First-principles data

hybrid DFT (HSE06) gives Cr replacing Ga (Cr_Ga) in IGZO (InGaZnO4) in P2/m (Ga and Zn ordered in rows, charge 0, spin 3/2, about Cs symmetry, nucleus: Cr with 5 O at 1.90 to 2.04 Å, part of the defect and with the most spin) (remark: transition-metal guests' couplings missed their lab check; the orbital term is left out, and may be large) an isotropic ⁵³Cr hyperfine coupling constant of 28.9 MHz and a ⁵³Cr dipolar hyperfine coupling A_dip (A∥ = A_iso + 2A_dip) of 1.96 MHz.